DFT results

| Compound | System | Method | Remark | Result |
|---|---|---|---|---|
| gas-phase oxidative addition Ir(hfac)(CO) + NH3 → IrH(hfac)(NH2)(CO) | hfac: hexafluoroacetylacetonate | r2SCAN-D4//ωB97X-D3(BJ) | the same calculation in ωB97M-V missed its lab check on transition metals' reaction enthalpies; a species has a lower, rearranged form | reaction enthalpy ΔH_r (298 K) -153.4 kJ/mol |
| the gas-phase reaction AlH(CH3)Br → Al(CH3) + HBr | - | rev-vdW-DF2//PBE0-D3(BJ) | the same calculation in ωB97M-V missed its lab check | heat of reaction, ΔH, at 298 K 257.2 kJ/mol |
| gas-phase reaction Al(N(CH3)2)2(CH3) → AlH(N(CH3)2)(CH3) + CH3NCH2 | - | RPBE//PBE0-D3(BJ) | the same calculation in ωB97M-V missed its lab check | heat of reaction, ΔH, at 298 K 122.3 kJ/mol |
| gas-phase reaction MoHCl3 → MoCl2 + HCl | - | r2SCAN-D4//PBE0-D3(BJ) | not checked against measurements | ΔrH(298 K) 214.7 kJ/mol |